First-principles data

electron-induced heterolytic cleavage AsCl2(SH) → AsCl(SH)⁺ + Cl⁻ in the gas phase
functional: ωB97M-V//ωB97X-D3(BJ)
remark: not checked against measurements
thermodynamic threshold energy at 0 K: 7.50 eV